Computed values

Compound; System; Theory; Remark; Gibbs free energy increase at 25 °C between the two points that define the ωB97M-V barrier [kJ mol⁻¹]
H3PO4-assisted hydrolysis of the Si–H bond of the silicon cluster model Si(SiH3)(OH)2-H in aqueous solution; 3 additional explicit water molecules, 1 M etchant, associative mechanism; B3LYP-D4/C-PCM; this method missed its lab check; 97.6